InGaZnO4 (amorphous, low density, 4.75 g/cm³), Ga atom (bonded to 4 O; 3.25 Å from the defect) at an O vacancy holding one H (charge +1; as H on metal; the missing O was bonded to 3 In; nearest metals In at 2.0 Å, In at 2.2 Å, In at 2.3 Å, Ga at 3.2 Å and Zn at 3.6 Å) by HSE06 on r2SCAN geometries (remark: such values missed their lab check; a learned potential made the glass) -> C_Q (e²qQ/h) of ⁷¹Ga 18.6 MHz
Ga2O3 in the amorphous state, Ga atom (bonded to 5 O at 1.85 to 2.02 Å), quenched, defect-free, sample ID 3 by r²SCAN (remark: such values missed their lab check; a learned potential made the glass) -> C_Q (e²qQ/h) of ⁷¹Ga -19.6 MHz, electric-field-gradient (EFG) asymmetry η 0.43